At the r²SCAN level, the recoil ejection of HfF from the surface of hydroxylated monoclinic HfO2(-111), with 2.3 terminal OH and 2.3 bridging OH per nm², then modified (OH replaced by F: 3.1 per nm²) (kick along the outward normal to the group HfF as a whole with ligands that it shared with its neighbours, which has 6 Hf-O and 1 F-Hf bonds to the surface and whose Hf lies 2.01 Å below the highest atom, 1.31 nm² cell at 0 K) shows an average net atomic charge (Bader) per O atom bonded to it before the recoil is applied of -1.31 e. According to r²SCAN, the recoil ejection of InBr from the surface of initially bare amorphous InGaZnO4, then modified (O replaced by 2 Br: 3.4 per nm²) (kick along the outward normal to the group InBr as a whole, which has 3 In-O and 2 In-Br bonds to the surface and whose In lies 1.86 Å below the highest atom, 1.16 nm² cell at 0 K) (remark: a learned potential made the glass) has an average net atomic charge (Bader) per O atom bonded to it before the recoil is applied of -1.27 e.